Simulation summary

With HSE06 on r²SCAN geometries, we obtain for an In atom (bonded to 5 O; 3.46 Å from the defect) at interstitial H (charge +1; as a hydroxyl; nearest metals In at 2.6 Å, Ga at 2.7 Å, In at 2.7 Å, In at 2.8 Å and In at 2.8 Å) in amorphous In-Ga-Zn oxide (In:Ga:Zn = 3:1:1) (remark: such values missed their lab check, which had only other elements; a learned potential made the glass) a quadrupole coupling C_Q of ¹¹⁵In of -188 MHz.
With HSE06 on r²SCAN geometries, we obtain for an In atom (bonded to 4 O and 1 H; to 4 O without the defect; 2.24 Å from the defect) at interstitial H (charge -1; as H on metal; nearest metals Zn at 1.7 Å, In at 2.1 Å, In at 2.2 Å, In at 3.0 Å and In at 3.0 Å) in amorphous ternary oxide containing indium and zinc in a mole ratio of 2 to 1 (remark: such values missed their lab check, which had only other elements; a learned potential made the glass; usually not the lowest form at this charge) a quadrupole coupling C_Q of ¹¹⁵In of 170 MHz.
With r²SCAN, we obtain for an In atom (bonded to 6 O at 2.08 to 2.52 Å) in amorphous In-Ga oxide (In:Ga = 2:1) (defect-free, quenched sample 4) (remark: such values missed their lab check, which had only other elements; a learned potential made the glass) a quadrupole coupling C_Q of ¹¹⁵In of 306 MHz and a field-gradient asymmetry η of 0.38.
Calculations on an In atom (bonded to 5 O; to 6 O without the defect; 2.76 Å from the defect) at an O vacancy holding one H (charge +1; as H on metal; the missing O was bonded to 4 In; nearest metals In at 2.1 Å, In at 2.2 Å, In at 2.3 Å, In at 2.8 Å and In at 3.8 Å) in amorphous In-Ga-Zn oxide (In:Ga:Zn = 4:1:1) with HSE06 on r²SCAN geometries (remark: such values missed their lab check, which had only other elements; a learned potential made the glass) yield a quadrupole coupling C_Q of ¹¹⁵In of -201 MHz.
With r²SCAN, we obtain for an In atom (bonded to 6 O at 2.12 to 2.28 Å) in amorphous In-Ga oxide (In:Ga = 1:1) (defect-free, quenched sample 6) (remark: such values missed their lab check, which had only other elements; a learned potential made the glass) a quadrupole coupling C_Q of ¹¹⁵In of -154 MHz and a field-gradient asymmetry η of 0.88.
Calculations on an In atom (with a share of the trapped electrons; neighbours O at 2.16, 2.19, 2.25 and 2.35 Å; nearest metal Zn at 2.81 Å; 1.76 Å from the defect) at an O vacancy (charge 0; the missing O was bonded to 2 In and 2 Zn; nearest metals Zn at 1.4 Å, In at 1.8 Å, Zn at 1.9 Å, In at 2.5 Å and In at 3.5 Å) in amorphous 2:1:3 indium-gallium-zinc oxide with HSE06 on r²SCAN geometries (remark: such values missed their lab check, which had only other elements; a learned potential made the glass) yield a quadrupole coupling C_Q of ¹¹⁵In of -146 MHz and a field-gradient asymmetry η of 0.41.
With HSE06 on r²SCAN geometries, we obtain for an In atom (bonded to 5 O; to 6 O without the defect; 2.74 Å from the defect) at an O vacancy (charge 0; the missing O was bonded to 2 In, 1 Ga and 1 Zn; nearest metals Zn at 1.5 Å, Ga at 1.7 Å, In at 2.2 Å, In at 2.7 Å and In at 3.2 Å) in amorphous 3:2:1 indium-gallium-zinc oxide (remark: such values missed their lab check, which had only other elements; a learned potential made the glass; the sign means little, as η is near 1) a quadrupole coupling C_Q of ¹¹⁵In of 201 MHz.
Calculations on an In atom (bonded to 5 O; 2.83 Å from the defect) at interstitial H (charge -1; as a hydroxyl; nearest metals In at 2.7 Å, In at 2.8 Å, In at 2.8 Å, In at 3.0 Å and In at 3.0 Å) in amorphous In-Ga-Zn oxide (In:Ga:Zn = 10:1:1) with HSE06 on r²SCAN geometries (remark: such values missed their lab check, which had only other elements; a learned potential made the glass; metals trap two of the electrons, and in HSE06 such forms are almost never as stable as charge +1; includes a lasting rearrangement of the glass) yield a quadrupole coupling C_Q of ¹¹⁵In of 241 MHz.
With HSE06 on r²SCAN geometries, we obtain for an In atom (neighbours O at 2.06, 2.19, 2.21 and 2.39 Å; H at 1.77 Å; nearest metal Zn at 3.18 Å; 1.72 Å from the defect) at an O vacancy holding one H (charge +1; as H on metal; the missing O was bonded to 1 In, 1 Ga and 1 Zn; nearest metals In at 1.7 Å, Zn at 2.1 Å, Ga at 2.4 Å, In at 3.2 Å and In at 3.4 Å) in amorphous 2:3:1 indium-gallium-zinc oxide (remark: such values missed their lab check, which had only other elements; a learned potential made the glass; includes a lasting rearrangement of the glass) a quadrupole coupling C_Q of ¹¹⁵In of -387 MHz and a field-gradient asymmetry η of 0.49.
Calculations on an In atom (bonded to 5 O and 1 H; to 6 O without the defect; 2.00 Å from the defect) at an O vacancy holding one H (charge +1; as H on metal; the missing O was bonded to 1 In and 3 Zn; nearest metals Zn at 2.0 Å, In at 2.2 Å, Zn at 2.3 Å, In at 3.0 Å and Zn at 3.1 Å) in amorphous ternary oxide containing indium and zinc in a mole ratio of 1 to 1 with HSE06 on r²SCAN geometries (remark: such values missed their lab check, which had only other elements; a learned potential made the glass; includes a lasting rearrangement of the glass) yield a quadrupole coupling C_Q of ¹¹⁵In of -140 MHz.
Calculations on an In atom (bonded to 4 O and 1 H; to 5 O without the defect; 2.01 Å from the defect) at an O vacancy with one H 3.4 Å away (charge -1; as H on metal; the missing O was bonded to 3 In and 1 Zn; the metals nearest to the vacant site are In at 1.7 Å, In at 2.0 Å, In at 2.4 Å, In at 2.5 Å and Zn at 3.7 Å) in amorphous ternary oxide containing indium and zinc in a mole ratio of 5 to 1 with HSE06 on r²SCAN geometries (remark: such values missed their lab check, which had only other elements; a learned potential made the glass; the structure isn't a minimum in HSE06; it may ionize in a larger cell; metals trap two of the electrons, and in HSE06 such forms are almost never as stable as charge +1) yield a quadrupole coupling C_Q of ¹¹⁵In of 142 MHz.